formula, space group, case, functional, remark, γ_surf [J m-2]
monoclinic NiTi (1 0 0), P2_1/m, t_film = 8.4 Å, r2SCAN, doubtful: it includes the strain energy of another functional's geometry, 2.3
Sc4Rh3Cu, P4/mmm, "(110) surface, 9.0 Å film", PBEsol, -, 1.7
cubic MgScRhZn (1 1 0), F-43m, t_film = 11.3 Å, BLYP, doubtful: it includes the strain energy of another functional's geometry, 0.8
tetragonal Ti3ZnAl2 (1 1 0), P4/mmm, t_film = 7.9 Å, vdW-DF2, doubtful: it includes the strain energy of another functional's geometry, 1.4
orthorhombic antiperovskite Sr3SiO (0 0 1), -, t_film = 14.1 Å, PBEsol, -, 0.6
monoclinic La2Ni3Si2 (0 0 1), C2/m, t_film = 11.9 Å, PET-OMat-S (machine-learned potential), -, 1.3
rhombohedral YAlCO (11-20), R-3m, t_film = 3.4 Å, PBEsol, -, 1.6
tetragonal Ti2NbCN2 (1 1 0), I4mm, t_film = 6.4 Å, r2SCAN, -, 1.6
tetragonal LaPdGeP (1 0 0), P4/nmm, t_film = 12.5 Å, HSE06, doubtful: it includes the strain energy of another functional's geometry, 1.2
Fe5Co3PtNi, P4mm, "(110) surface, 3.8 Å film", PET-OMat-S (machine-learned potential), -, 2.2
WCo, R-3m, "(10-10) surface, 3.9 Å film", PBEsol, -, 3.0
rhombohedral MgAu4CuAl2 (10-10), R-3m, t_film = 3.9 Å, PBEsol, -, 1.2